First-principles data

Sc2Fe3Si(10-10) surface in P63/mmc, #194 (12.7 Å film) was studied in PBEsol, where its mean distance to the nearest neighbour equals 2.491 Å, its distance between the film's outermost nuclei equals 11.44 Å and its shortest distance between two atoms equals 2.287 Å. Within r2SCAN, oxygen replacing carbon (next to 6 V) in VTaCSi in P-3m1, #164 (1 in 8) is found to have a substitution energy of -1.74 eV. Within HSE06, TiSi in Cmcm is found to have a density of states within about 0.2 eV of the Fermi level of 0.263 states/eV per atom and a mean Fermi velocity of 4.144 10⁵ m/s. Iridium replacing copper in cubic Cu3N (1 in 24) was studied in HSE06 (remark: doubtful: it includes the strain energy of another functional's geometry), where its substitution energy equals 2.19 eV. Hf substituting for Zr in Zr2Ti3Ir in R-3m (1 in 8) was studied in SevenNet-0 (machine-learned potential), where its substitution energy equals -0.03 eV. Mg2Cd3S5 in R-3m was studied in TASK, where its calculated band gap equals 2.32 eV. RuIr4(10-11) surface in R-3m, #166 (4.7 Å film) was studied in PBEsol, where its calculated band gap equals 0.00 eV. Within EAM (force field), AgCuAl3(110) surface in I4mm, #107 (4.0 Å film) is found to have a surface energy of 1.19 J/m2. Within LDA, a 2D sheet of Hf3VS2Se6 in Cm, #8 (2 layers) is found to have a magnetic moment of 0.09 μB/atom. Within TASK, Ru4Rh in P-3m1, #164 is found to have a density of states within about 0.4 eV of the Fermi level of 0.871 states/eV per atom. Within PBEsol+DMFT, FeNbGe2 in P4/nmm, #129 is found to have a largest lasting moment of a d shell in the paramagnet of 1.727 μB and a largest instantaneous moment of a d shell of 2.280 μB. La2Te5 in Cmcm was studied in r²SCAN+D3(BJ), where its lattice constant a equals 4.459 Å, its lattice constant b equals 45.07 Å and its lattice constant c equals 4.460 Å.